Calculated properties

Ni2AuAgSn4 [C2/m, #12]
functional: PET-OMat-S (machine-learned potential)
compression modulus: 82 GPa

Ni3In2Se2 [R-3m], S substituting for Se, 1 in 8
functional: GGA-PBEsol
electronic density of states near the Fermi level (within about 0.4 eV): 0.498 states/eV per atom

tavorite-type LiNiSO4F
functional: r2SCAN+rVV10
calculated maximum gap around the Fermi energy: 3.070 eV
calculated ε(lowest unoccupied) − ε(highest occupied): 3.070 eV

TlCuMnSe2 [I-4m2, #119], neutral missing Cu atom (V(Cu)), 25-atom cell, from the pure elements
functional: r2SCAN+rVV10
remark: not the ground state; doubtful: it includes the strain energy of another functional's geometry
formation energy: 0.1 eV

Pd4Cu(110) surface [I4/mmm, #139], 3.9 Å film
functional: r2SCAN+D3(BJ)
calculated bandgap: 0.0 eV

Sc2SiSe(10-10) surface [R-3m, #166], 10.9 Å film
functional: HSE
calculated bandgap: 0.0 eV

TiNb4C4 [I4/m, #87], neutral missing Ti atom (V(Ti)), 36-atom cell
functional: r²SCAN
electronic density of states near the Fermi level (within about 0.4 eV): 0.320 states/eV per atom

Zr3GeN [Cmcm, #63], Hf on the Zr site (Hf(Zr)) (14-fold site), 1 in 18
functional: optB88-vdW
electronic density of states near the Fermi level (within about 0.4 eV): 0.484 states/eV per atom

TaIrAl [P-62m, #189], Mn on the Ir site (Mn(Ir)) (next to 6 Al, 2 Ir and 3 Ta), 1 in 9
functional: GGA-PBEsol
electronic density of states near the Fermi level (within about 0.4 eV): 0.405 states/eV per atom

RbCuFCl2 [I4/mcm, #140]
functional: DFT-LDA
electronic density of states near the Fermi level (within about 0.2 eV): 0.203 states/eV per atom

Ti4C3Bi [P63/mmc], As substituting for Bi, 12.5% As
functional: r²SCAN
electronic density of states near the Fermi level (within about 0.4 eV): 0.449 states/eV per atom

Y3ZnGa3Ge2 [P-62m, #189]
functional: HISS
calculated bandgap: 0.0 eV

Na3AuIn2 [Fd-3m], neutral Au vacancy, 24-atom cell
functional: mBEEF
electronic density of states near the Fermi level (within about 0.4 eV): 0.348 states/eV per atom

CaPt2B2C [I4/mmm], neutral B vacancy, 30-atom cell
functional: HSE12s
electronic density of states near the Fermi level (within about 0.4 eV): 0.143 states/eV per atom

zirconium disilicide (ZrSi2) [P21/m, #11]
functional: r²SCAN
electronic density of states near the Fermi level (within about 0.4 eV): 0.267 states/eV per atom
Hill shear modulus: 99.35 GPa
Young's modulus E in the Hill approximation: 237.4 GPa
Hill-averaged Poisson ratio: 0.195
longitudinal sound speed in the polycrystalline material: 7.335 km/s
transverse acoustic velocity vT in polycrystalline form: 4.517 km/s
expt.: ZrSi2 (Cmcm): Young's modulus 262.82 GPa (293 K), Poisson's ratio 0.22

Zr2Ta4C5Si [Pm], neutral Ta vacancy (6-fold site), 24-atom cell, from the pure elements
functional: r2SCAN+SOC
remark: doubtful: it includes the strain energy of another functional's geometry
formation energy: 4.8 eV

YScCu2Ga2 [P-3m1], (11-20) surface, 6.4 Å film
functional: r2SCAN+D3(BJ)-ATM
electronic density of states near the Fermi level (within about 0.2 eV): 0.811 states/eV per atom

Sc3Pt2Ga3, thin (10-10)-oriented layer, about 12 Å thick (on the ordered crystal's own axes), with Pd for the outermost Pt
functional: BEEF-vdW
remark: doubtful
electronic density of states near the Fermi level (within about 0.2 eV): 0.591 states/eV per atom

TiCu2(10-10) surface [P6/mmm, #191], 3.6 Å film
functional: HSE
calculated bandgap: 0.0 eV

FePt4Pd4 [I4/mmm], (110) surface, 5.8 Å film
functional: GGA-PBEsol
work function φ: 5.2 eV

Cs2ThH2S4(110) surface [P-1, #2], 9.8 Å film
functional: optPBE-vdW
conduction band minimum below the vacuum level: 2.3 eV

Zr7TaC4N4 [Pm, #6], neutral missing C atom (V(C)) (site 3 of 4), 32-atom cell
functional: GGA-PBEsol
electronic density of states near the Fermi level (within about 0.4 eV): 0.305 states/eV per atom

Sc6In2N [Fm-3m, #225], neutral missing N atom (V(N)), 36-atom cell
functional: HSE
electronic density of states near the Fermi level (within about 0.4 eV): 0.814 states/eV per atom

Zr2RuGa3 [P63/mmc, #194]
functional: GGA-PBEsol
elastic modulus C33: 295.3 GPa
elastic modulus C44: 95.00 GPa
Hill-averaged Poisson ratio: 0.272
longitudinal sound speed in the polycrystalline material: 5.621 km/s
transverse acoustic velocity vT in polycrystalline form: 3.144 km/s
ΘD (elastic): 410.5 K